Simulation summary

crystal & case & theory & remark & result \\
\hline
atomistic model 2 of the all-amorphous SiO₂-on-InGaZnO₄ stack & Zn atom (bonded to 3 O at 1.90 to 2.11 Å and 1 N at 1.96 Å; bonded to the added N; 1.3 Å into the amorphous InGaZnO4 from the interface) at an O vacancy with added N (charge +1; 2.2 Å into the amorphous InGaZnO4 from the interface) in a stack & r2SCAN ΔSCF on HSE06 geometries & atoms' shifts narrowly missed their lab check; one small model of the interface; includes a wider rearrangement of the stack; atoms move off their sites & defect-induced shift in the Zn 2p binding energy of the same atom 0.15 eV \\
low-density amorphous InGaZnO₄ (5.24 g/cm³) & Zn atom (neighbours O at 1.93 and 1.96 Å; H at 1.62 Å; nearest metal Ga at 2.65 Å; 1.59 Å from the defect) at an O vacancy with one H 2.4 Å away (charge -1; as H on metal; the missing O was bonded to 1 Ga and 2 Zn; the metals nearest to the vacant site are Zn at 1.5 Å, Ga at 1.6 Å, Zn at 1.6 Å, Zn at 3.5 Å and Ga at 3.6 Å) & HSE06 ΔSCF on r2SCAN geometries & not checked against measurements; a learned potential made the glass; metals trap two of the electrons, and in HSE06 such forms are almost never as stable as charge +1; without the cell's charged background, about 0.2 eV higher per unit of positive charge & ΔE_B(Zn 2p) with respect to the pristine-film Zn average -0.34 eV \\